An O atom (bonded to 1 In and 3 Zn; 3.16 Å from the defect) at interstitial H (charge +1; as a hydroxyl; nearest metals Zn at 2.5 Å, Zn at 2.5 Å, Zn at 2.5 Å, Zn at 2.6 Å and Zn at 2.7 Å) in amorphous indium-zinc oxide (1:5 In:Zn) was studied in HSE06 on r²SCAN geometries (remark: such values missed their lab check; a learned potential made the glass), where its C_Q(¹⁷O) equals -2.19 MHz.
Interstitial Al in diamond cubic Si in Fd-3m (charge +2, spin 1/2, about Td symmetry, nucleus: Si with 4 Si at 2.36 to 2.43 Å and 1 Al at 2.77 Å, 2.77 Å from the atom with the most spin, mean of 6 alike) was studied in r²SCAN on HSE06 geometries (remark: the isotropic part lacks core polarization), where its Si-29 contact hyperfine constant equals -23.2 MHz and its ²⁹Si anisotropic hyperfine parameter b (with A∥ = a + 2b) equals -0.65 MHz.
A Cl atom (bonded to Zr, and to Ru of the surface; one of 2 alike) of intact adsorbed ZrCl4 on pristine Ru(0001) (surface coverage 0.99 nm⁻²) was studied in r²SCAN on r²SCAN+rVV10 geometries, where its atoms-in-molecules (AIM) charge on Cl in the ground state equals -0.62 e, its final-state partial charge on Cl from Bader analysis, including the charge of the core hole equals -0.04 e and its number of electrons gained by the adsorbate on core-hole formation from Bader analysis, which overestimates the charge transfer equals 0.61.
An In atom (bonded to 6 O; 3.83 Å from the defect) (the lower in coupling of 2 such) at an O vacancy holding one H (charge +1; as H on metal; the missing O was bonded to 2 In and 1 Zn; nearest metals In at 2.0 Å, In at 2.1 Å, Zn at 2.2 Å, Zn at 3.1 Å and Ga at 3.2 Å) in low-density amorphous InGaZnO4 (5.24 g/cm³) was studied in LAK on r²SCAN geometries (remark: such values missed their lab check, which had only other elements; a learned potential made the glass; the sign means little, as η is near 1), where its ¹¹⁵In nuclear quadrupole coupling constant (C_Q) equals -82 MHz.
The reaction O-H* + Ir(acac)3 → O-Ir(acac)2* + Hacac (Ir(acac)3 = tris(acetylacetonato)iridium) at a full inhibitor layer of (dimethylamino)trimethylsilane (bound by SiMe3(NMe2) + H* → SiC3H9* + C2H7N; 2.8 per nm²) on amorphous SiO2 with 4.1×10¹⁴ OH/cm² (cell footprint 1.45 nm², gas pressure set to 10 Pa) was studied in transition-state theory on HSE06-D3(BJ)//r²SCAN+rVV10 (remark: not checked against measurements; from a constrained structure, not a true saddle; one patch of a glass that a learned potential made; the slab has a lower form; with estimated vibrations), where its log10 of the reaction probability at 250 °C equals -48.1.
gaseous SiMe2F(NHSiMe3)⁺ (doublet, cation of: fluorodimethyl(trimethylsilylamino)silane) was studied in ωB97X-D3(BJ), where its F Hirshfeld spin population equals 0.00 and its Hirshfeld spin population on the trimethylsilylamido ligand equals 0.89.
the dissociation of an isolated AlCl(NH2)2 molecule into Al(NH2)2 and Cl⁻ upon capture of a free electron was studied in ωB97M-V//ωB97X-D3(BJ) (remark: not checked against measurements), where its thermodynamic threshold energy at 0 K equals 1.78 eV.
Within PBEsol ΔSCF on r²SCAN geometries, a sulfur vacancy complexed with substitutional oxygen on the sulfur site in 2H-MoS2 (2H polytype, at the measured lattice, charge 0, atom: O with 3 Mo at 2.04 Å, part of the defect) (remark: such values missed their lab check) is found to have an O 1s core-level shift with respect to O_S in the 0 charge state of 0.05 eV.
Tungsten diffusion by exchange with a vacancy in MoSi2 in #139 (Mo-site species + V_Mo pair, chemical-potential range cut off by elemental precipitation or spontaneous vacancies, stability against other compounds not imposed) was studied in PBEsol on r²SCAN geometries (remark: the same calculation in r2SCAN missed its lab check; may not be converged with the cell's size; a structure wasn't relaxed in its final electronic state; diffusion in real samples may be far faster), where its activation energy for diffusion including vacancy formation in the molybdenum-rich limit equals 10.45 eV and its activation energy for diffusion including vacancy formation in the silicon-rich limit equals 8.65 eV.
The band of the antisymmetric deformation of CH3 bonded to N (4 modes per cell) at the reacting site after the step O-H* + SiMe2(NMe2)2 → O-SiMe2(NMe2)* + HNMe2 on hydroxylated monoclinic HfO2(-111), with 2.3 terminal OH and 2.3 bridging OH per nm² (1.3 nm² cell) was studied in r²SCAN+rVV10 (remark: such values missed their lab check in r2SCAN+rVV10; the product may have lower forms), where its harmonic wavenumber of the lowest mode in the band equals 1476 cm^-1 and its maximum harmonic wavenumber among the band's modes equals 1508 cm^-1.
gaseous CoOF (name: fluorooxocobalt) was studied in B2GP-PLYP-D3(BJ)//ωB97X-D3(BJ) (remark: not checked against measurements), where its EA_vert equals 2.40 eV, its EA_ad equals 2.41 eV and its negative-ion vertical detachment energy equals 2.48 eV.
Within r²SCAN on r²SCAN+rVV10 geometries, the reaction La-O + H2O → La-OH + H-O of one molecule with one La-O bond in LaAlO3 in the amorphous state (one typical site: 2.48 Å bond, attacked La with 8 O neighbors, leaving O with 4 La neighbors, angles to the bond 94°, 98° and 147°) (remark: barely checked against measurements; a learned potential made the glass; other bonds change too; probably about 0.2 eV too low, to judge by coupled cluster on molecules; the search is unsure in glasses with a metal; the attacked bond doesn't fully break) is found to have an energy of the transition state with respect to the separated reactants (free molecule and glass) of 0.20 eV and an activation energy E_a from the lowest-energy pre-reaction state at the bond of 0.20 eV.
Within RPBE//r²SCAN+rVV10, the etch step *Cu + *I → CuI(g) (the Cu is an adatom, and takes I from the terrace) on (100) surface of copper carrying 1.0 I per nm² on the terrace (surface area of 1.01 nm² per cell) (remark: not checked against measurements) is found to have an overall reaction energy to the desorbed products of 2.08 eV, a reaction energy excluding product desorption of 0.07 eV and a product desorption energy of 2.01 eV.
Within r²SCAN with HSE06 band edges, substitutional copper on the silicon site in Si2ON2 in #36 (Δμ_i = 0 for all elements, relative to the elemental phases) (remark: not checked against measurements) is found to have an energy of defect formation with the Fermi level at the gap centre of 6.79 eV and a favored charge state for the Fermi level at the gap center of -2 e.
B3 (zinc blende) Al0.75Sc0.25N substitutionally doped with 4.17 cation% Mg and 4.17 anion% O (fully relaxed, single Al34Sc12Mg2N46O2 SQS) was studied in PBEsol (remark: the same calculation in HSE06 missed its lab check), where its calculated electronic band gap (counting any defect levels) equals 2.67 eV.
Within TASK, Ni2ScAl in #225 (remark: not checked against measurements) is found to have a G/A (ballistic) across (001) of 0.697 ×10¹⁵ S/m², a G/A (ballistic) across (110) of 0.835 ×10¹⁵ S/m², a G/A (ballistic) across (111) of 0.923 ×10¹⁵ S/m² and a ballistic conductance per area, mean over all planes of 0.833 ×10¹⁵ S/m².
a Si vacancy defect near the (001) Si/Si4O5N2 interface (Si side of interface 2, 8.9 Å in, site bound to 4 Si) was studied in HISS (remark: one site in one model; a nearby site is lower; a lower state of another sort isn't counted; the defect moves or rebonds away from this site; the same calculation in HSE06 missed its lab check), where its E_t − E_v (-1/-2), Si equals 1.36 eV.
gaseous Ir(CO)2⁺ (singlet, cation of: dicarbonyliridium) was studied in r²SCAN-D4//ωB97X-D3(BJ) (remark: a ground state's spin is unsure; the ion may have a lower form), where its singlet-to-triplet electronic energy change equals 0.40 eV.
One H2O molecule in organosilicate glass (SiCOH) with one methyl group to three Si (modelled as Si30C10O55H30) (at one cell's bottleneck, centred 1.86 Å from the nearest atom of the undisturbed glass, closest contact H to O 1.91 Å) was studied in transition-state theory on r²SCAN+rVV10 (remark: not checked against measurements; the glass is a bond-switching model; may hold only below about 10^4 Pa; uncertain by an order of magnitude or more; a real film may be far more permeable), where its log10 permeability coefficient (mol m⁻¹ s⁻¹ Pa⁻¹) for that cell at 25 °C, dilute gas equals -12.1.
Within HSE06 on r²SCAN geometries, an O atom (bonded to 1 Ga and 2 Zn; 3.59 Å from the defect) at an O vacancy holding one H (charge +1; as H on metal; the missing O was bonded to 1 In and 3 Zn; nearest metals Zn at 1.7 Å, Zn at 1.9 Å, In at 2.2 Å, Zn at 2.5 Å and Ga at 3.6 Å) in amorphous indium gallium zinc oxide with an atomic ratio of In:Ga:Zn = 1:1:4 (remark: such values missed their lab check; a learned potential made the glass; the sign means little, as η is near 1) is found to have a C_Q(¹⁷O) of -4.91 MHz.
Within rev-vdW-DF2, Ir(EtCp)(cod) adsorbed on Ir(111) precovered with 3.7 NH per nm² (1.61 nm² cell, cod: 1,5-cyclooctadiene) (remark: the search may have missed a lower arrangement of the layer) is found to have a Bader net charge Q_ads of 0.00 e, a change in work function due to adsorption of -0.16 eV and a highest harmonic vibrational frequency of the adsorbate of 3142 cm^-1.
the dissociation of gas-phase SnFBr3⁺ into SnBr3⁺ and F was studied in ωB97M-V//ωB97X-D3(BJ) (remark: not checked against measurements), where its dissociation energy D_0 equals 2.16 eV.
the gas-phase reaction Cr(nacnac)3 → Cr(nacnac)2 + nacnac (nacnac: N,N'-dimethyl-2,4-pentanediiminato) was studied in r²SCAN-D4//PBE0-D3(BJ) (remark: not checked against measurements), where its ΔH_diss(298 K) of the bond equals 303.9 kJ/mol.
Substitutional platinum on the hafnium site in HfZrO4 in #7 (μ_tot(q = -5) = 1 μB, μ_tot(q = -6) = 0 μB) was studied in r2SCAN (remark: it has rearranged away from the named sites; one charge is never the lowest (negative U); an unsure charge correction; the host also self-traps holes; such values missed their lab check), where its emission linewidth at 0 K for hole capture by the -6 charge state equals 0.45 eV.